Computed values

CO2* dissociation to CO* + O* on the Al3Sc(111) surface exposing both Al and Sc; harmonic transition-state theory on optB88-vdW//rev-vdW-DF2 (remark: the same calculation in rev-vdW-DF2 missed its lab check on barriers); log10(k1/s⁻¹), forward step, T = 200 °C: 10.8; log10(k1/s⁻¹), forward step, T = 300 °C: 11.4; log10(k1/s⁻¹), forward step, T = 400 °C: 11.9; common logarithm of the rate constant of the back reaction in s⁻¹ per site, at 300 °C and unit coverages: -3.0; log₁₀ of the surface reaction probability per collision from the gas phase at 300 °C: 0.0
R-stacked bilayer MoS2 sliding from the AbA BcB to the AbA CaC configuration, under a vertical pressure of 4 GPa, sites lettered from the bottom, anions in capitals; r2SCAN+rVV10 (remark: this method missed its lab check); domain wall width w_shear (FK model): 2.62 nm
polar orthorhombic (Pca21) ZrO2 with V on 12.5% of the cation sites and N on 6.25% of the anion sites, stress-free, one quasi-random Zr28V4O60N4 cell; r2SCAN+rVV10 (remark: the polar phase is strongly distorted; a more distorted form of the stress-free polar phase is lower); Bader charge of V (average): 2.20 e; Bader charge of Zr (average): 2.68 e; Bader charge of O (average): -1.32 e; Bader charge of N (average): -1.23 e
gaseous bis(ethylcyclopentadienyl)magnesium (Mg(EtCp)2), C atom (bonded to 2 H and 2 C; one of 2 alike), isolated molecule; RPBE ΔSCF on r2SCAN+rVV10 geometries (remark: its lab check passed, but lacked some of these elements); C 1s binding energy (referenced to the vacuum level, calibrated to one measured line): 290.46 eV; carbon 1s core-electron binding energy shift (ΔCEBE) from C bonded to 4 H in gaseous CH4: -0.38 eV
pristine W(110) compared to a-HfO2 with a surface OH density of 6.7 per nm², initial uptake of tetrakis(dimethylamido)hafnium after the inhibitor pyrrole (100 Pa; a layer with a one-molecule gap in each cell wherever it stays), precursor at 10 Pa; transition-state theory on optB88-vdW//r2SCAN+rVV10 (no better than guessing on published processes) (remark: r2SCAN+rVV10 missed its lab check on sticking probabilities; first steps on ideal surfaces, not a film's selectivity; one patch of a glass that a learned potential made; this approach missed its lab check on selectivity; uptake on HfO2 is rough; uptake on W(110) may be too low); lg of the substrate-to-substrate uptake rate ratio, W(110) divided by HfO2, T = 150 °C: -0.2
gas-phase dissociative ionization e⁻ + SiMe(OH) → Si(OH)⁺ + CH3 + 2 e⁻; PBE0-D3(BJ)//ωB97X-D3(BJ) (remark: not checked against measurements); thermochemical threshold at 0 K: 9.84 eV
InGaZnO4 in a low-density amorphous state at 5.53 g/cm³, H on metal at an O vacancy holding one H (charge +1); LAK on r2SCAN geometries (remark: such values missed their lab check, which had only other elements; a learned potential made the glass; some sites aren't minima in HSE06; some sites include a lasting rearrangement of the glass); mean magnitude of the ²H quadrupolar coupling constant C_Q over 24 sites: 0.064 MHz; lowest absolute value of C_Q(²H) across 24 sites: 0.032 MHz; magnitude of the ²H NQCC C_Q, highest of 24 sites: 0.086 MHz; 1σ scatter of absolute ²H C_Q values over 24 sites: 0.014 MHz; size of the quadrupole coupling C_Q of ²H (mean over the 7 sites where it's bonded to 1 Ga and 1 Zn): 0.069 MHz; size of the quadrupole coupling C_Q of ²H (mean over the 5 sites where it's bonded to 2 In): 0.055 MHz
CoSi2 in Fm-3m, unsupported (111) film with a thickness of 1.23 nm, made, 12 atomic layers, both faces Si-terminated and cut 0.77 Å above the next Co layer, with 8.2 H atoms/nm² adsorbed in an ordered layer on the top face, 300 K, current along [10-1], by projection on atomic spheres; r²SCAN; relative contribution of atomic layer 12 from the top (silicon) to the ballistic conductance: 5.2 %
Ge-Ge bond-breaking attack of HF2⁻(aq) on the GeH2(GeH3)-GeH3 cluster model of germanium, 3 further explicit waters, etchant at 1 mol/L, direct path with no adduct; PBE0-D3(BJ)/SMD//B3LYP-D4 (remark: this method missed its lab check; a lower path may exist; ωB97M-V's barriers for Ge and SiGe are far above those from measured etch rates); free energy of activation ΔG_act (25 °C, max. rise from reactants or any prior minimum): 152.2 kJ/mol; common logarithm of the transition-state theory (TST) rate per bond per second in 1 molar etchant at 25 °C: -13.9
OH/H-terminated Si0.5Ge0.5(100) (OH on Si and H on Ge in each dimer, alternating sides of the row), etch step (*Ge)(*GeH)(*Si)Si(OH) + HF(g) + H2O(g) → (*Ge)(*GeH)(*Si)SiF + H2O(g) + H2O(g) (HF replacing OH, with H2O as the proton's relay), at the Si that starts bonded to O at 1.66, Si at 2.36, Ge at 2.40 and Ge at 2.47 Å, whose 1.66 Å bond breaks, 1.22 nm² cell; r2SCAN+rVV10 (remark: one random arrangement of the alloy; the saddle covers only part of the step); dipole change Δμ per cell along the outward surface normal (TS minus starting surface): 0.28 e Å; q_Hirshfeld(reacting Si, TS): 0.21 e; q_Hirshfeld(reacting F, TS): -0.20 e
gaseous Mo(PF3)2, name: bis(trifluorophosphine)molybdenum; ωB97M-V//ωB97X-D3(BJ) (remark: a ground state's spin is unsure); cation energy change on optimisation from the neutral molecule's geometry: -0.89 eV; negative-ion energy change on relaxing from the neutral's geometry: -0.37 eV
isolated neutral C–Ir atom pair, lowest electronic state found, the interaction energy over the bare nuclei's repulsion; scalar-relativistic r2SCAN (remark: not checked against measurements; lacks spin-orbit coupling, which matters here); screening function at an interatomic distance of 1.4 Å: -0.000966